Calculated properties

RuS2 (Pnnm) by PBE+D3(BJ) -> relative energy (pyrite phase = 0) 44.34 meV atom⁻¹
Al1 La2 O6 Sc1 (I4/m) by PBE (remark: doubtful: it includes the strain energy of another functional's geometry) -> heat of formation -3.37 eV per atom
Al3 Cd1 Ga1 O8 Zn1 (R3m), -0.75% isotropic strain within the (0001) plane by PBEsol -> relative change in the (0001) interplanar spacing 0.522 %
Ga3 In1 S1 Se3 (P3m1) by PBE+D3(BJ) -> CBM effective mass 0.12 m_0
HfSnO4 (P21/m), +1% biaxial strain in the (010) plane by PBEsol -> V/N 11.7 Å³ per atom
alpha-VSO5, moments aligned ferromagnetically by PBE -> net magnetization 0.14 μ_B/atom
beta-GaAlO3 (C2/m), +1.2% isotropic strain within the (010) plane by PBE -> V/N 10.6 Å³ per atom
Ga1 In1 O3 (R3m) by LDA (remark: doubtful: it includes the strain energy of another functional's geometry) -> heat of formation -2.02 eV per atom
ZrTiO4 (I-4m2), -2.4% uniaxial strain along [110] by LDA -> energy relative to the unstrained structure 3.089 meV atom⁻¹, stress along the uniaxial loading direction (positive for tension) -3.153 GPa
SrCaNCl (R3m) by PET-OMAD-S (machine-learned potential) -> heat of formation -1.60 eV per atom
Nb1 O6 Rb2 Ta1 (Pm) by MACE-MPA-0 (machine-learned potential) (remark: doubtful: it relaxed to a cell whose proportions differ from the given one's by over 8%) -> softest optical mode frequency at q = 0 (negative if unstable) -60.97 cm^-1
Li2CeAs2 (P-3m1) by PW91 -> calculated band gap 0.63 eV
Al1 In1 P1 Sb1 (Pmm2), uniaxially strained by +1.2% along [001] by PET-OMat-S (machine-learned potential) (remark: without LO-TO splitting) -> highest phonon wavenumber at q = 0 (without LO–TO splitting) 352 cm^-1
Ba1 Nb1 O6 Pb1 Zr1 (Pmmm) by MACE-MPA-0 (machine-learned potential) (remark: without LO-TO splitting) -> highest phonon wavenumber at q = 0 (without LO–TO splitting) 604 cm^-1
Cu4 Ga4 Ni1 Pd1 (P4mm) by PBEsol -> V/N 13.0 Å³ per atom
Br1 Cs1 Ge1 I2 (Pmm2) by PET-MAD-S 1.6 (machine-learned potential) -> V/N 41.8 Å³ per atom